Calculated properties

Compound, Space group, System, Method, Typical dNN(V–V) [Å], Typical distance d(V–Si) to the closest Si atom [Å], Typical dNN(Si–Si) [Å]
VSi2, P6_222, "randomly located silicon vacancy defects (V_Si), 9% of Si sites, equivalent to 5.8 per 100 total lattice sites", PBEsol, 3.03, 2.45, 2.45